Calculated properties

Formula; Space group; Theory; Remark; Total magnetic moment per atom [μB/atom]; experiment
hexagonal cesium rubidium gadolinium oxide CsRbGd₂O₄; P6̄m2; DFT (r2SCAN); -; 0.00; -
orthorhombic La-Y-Ni-Rh compound La₂Y₃Ni₁₀Rh₂; Imm2; DFT-PBEsol; -; 0.00; -
rhombohedral niobium tungsten carbide Nb₃WC₄; R3̄m; r2SCAN+rVV10; -; 0.00; -
Ba2LuHfHO5; Pma2; DFT (r2SCAN); -; 0.00; -
SrLaGaO4; Cmcm; HSEsol; -; 0.00; -
Be6PbGe5P12; P1; DFT (r2SCAN); -; 0.00; -
rhombohedral BaBiO₃; -; DFT (r2SCAN); -; 0.00; -
Zn2InAl3Se8; P-4; r2SCAN+rVV10; -; 0.00; -
triclinic sodium scandium ruthenium iodide NaSc₆RuI₁₂; P1; r2SCAN+rVV10; -; 0.15; -
K3VO4; P213; DFT (r2SCAN); -; 0.00; -
tetragonal titanium rhenium oxide Ti₆ReO₁₄; P4̄2₁m; DFT (r2SCAN); -; 0.00; -
orthorhombic vanadium oxide V₂O₅; Pmc2₁; DFT (r2SCAN); -; 0.00; -
triclinic Cd16 Ge16 H1 N31; P1; r2SCANh; -; 0.00; -
rhombohedral scandium niobium carbide ScNb₂C₂; R3̄m; DFT (r2SCAN); -; 0.00; -
orthorhombic niobium boride Nb₅B₆; Cmmm; DFT (r2SCAN); -; 0.00; -
BiBeO(PO4); P31; DFT (r2SCAN); -; 0.00; -
tetragonal barium hafnium phosphide BaHfP₂; I4̄2d; DFT (r2SCAN); -; 0.00; -
orthorhombic B2 K3 Nb3 O12; Pmc2₁; DFT (r2SCAN); -; 0.00; -
trigonal iridium tin iodide Ir₅Sn₄I₂; P3̄m1; DFT (r2SCAN); the magnetic order is undecided; 0.11; -
trigonal lanthanum indium carbide La₉In₃C₂; P3̄m1; r2SCAN+rVV10; the magnetic order is undecided; 0.09; -
cubic lead magnesium telluride PbMg₁₅Te₁₆; I4̄3m; DFT (r2SCAN); -; 0.00; -
rhombohedral bismuth iron oxide BiFeO₃; R3̄; r2SCAN+U+rVV10; -; 0.00; BiFeO3 (perovskite): saturation moment per atom = 0.01 μB (in a saturating field, 5 K, weak ferromagnetism of canted antiferromagnet, epitaxial film, SQUID magnetometry)
Pd3Pb3Bi4; I-43d; r2SCAN+rVV10; -; 0.00; -
tetragonal double perovskite Sr₂CaWO₆; -; r2SCANh; -; 0.00; -